Calculated properties

compound & symmetry & system & theory & lowest of the three local vibrational mode energies of Br (host atoms fixed) [meV] & intermediate ħω of the three localized Br modes in a rigid host lattice [meV] & highest vibrational mode energy ħω of Br (host atoms fixed) [meV] \\
\hline
Cu & No. 225 & Br_i center, alternative low-energy site, Br coordinated by 7 Cu, 1.57 Å from the nearest ideal Cu position & r2SCAN & 23 & 27 & 27 \\
TiAlN2 & No. 141 & Br_i center, Br replaces N and the displaced N goes off-lattice (lowest-energy site), neighbours 3 Al/3 Ti/8 N & r2SCAN & 29 & 32 & 37 \\